Calculated properties

With HSE03, we obtain for a substitutional Ti impurity at the Mo site (site 1 of 3) in Mo3VS3Se5 in P3m1 (1/9 substitution) (remark: doubtful) a net spin magnetisation per cell of 3.212 Bohr magnetons.
Calculations on a substitutional Y impurity at the Ba site in laurionite-type BaHOI (1/8 substitution) with DFT-r2SCAN yield a net spin magnetisation per cell of 1 Bohr magnetons.
With DFT-r2SCAN, we obtain for a neutral Al vacancy (site 1 of 5) in GaAl7N8 in Amm2 (48-atom cell) (remark: doubtful: the moment doesn't fit the electron count, so bands are partly filled on this k-mesh) a net spin magnetisation per cell of 0.851 Bohr magnetons and a max. atomic spin moment ms of 0.369 Bohr magnetons.
Calculations on a neutral Al vacancy (site 3 of 3) in In4Al3P5Sb2 in Cm (42-atom cell) with DFT-PBEsol (remark: doubtful) yield a net spin magnetisation per cell of 0.179 Bohr magnetons and a max. atomic spin moment ms of 0.016 Bohr magnetons.
Calculations on a neutral O interstitial in YNi12 in I4/mmm (26-atom cell) with DFT-HSE06 (remark: doubtful) yield a net spin magnetisation per cell of 16.71 Bohr magnetons.
Calculations on a substitutional Cd impurity at the Cu site in RbCuO in I4/mmm (1/12 substitution) with DFT-PBEsol (remark: doubtful: the moment doesn't fit the electron count, so bands are partly filled on this k-mesh) yield a net spin magnetisation per cell of 0.778 Bohr magnetons and a max. atomic spin moment ms of 0.097 Bohr magnetons.
Calculations on a substitutional C impurity at the O site (site 1 of 3) in B-V2O5 (5% C-doped) with PBEsol+U yield a net spin magnetisation per cell of 2 Bohr magnetons and a max. atomic spin moment ms of 0.922 Bohr magnetons.
With vdW-DF-C09, we obtain for Li substituting for C in rhombohedral graphite (C) in R-3m (1 in 64) (remark: doubtful: the moment doesn't fit the electron count, so bands are partly filled on this k-mesh) a net spin magnetisation per cell of 2.443 Bohr magnetons and a max. atomic spin moment ms of 0.542 Bohr magnetons.